First-principles data

ZnPdMg4 (100) surface in C2/m, slab thickness = 15.1 Å by GGA-PBE => surface energy 0.7 J/m²
BiCuOTe (100) surface in P4/nmm, slab thickness = 8.0 Å by GGA-PBEsol => surface energy 0.4 J/m²
GeSi3C3Sn (11-20) surface in P3m1, slab thickness = 5.1 Å by r²SCAN (remark: doubtful: it includes the strain energy of another functional's geometry) => surface energy 1.2 J/m²
reidite (ZrSiO4) in I41/a, (001) surface, 10.6 Å film by SevenNet-l3i5 (machine-learned potential) => surface energy 0.9 J/m²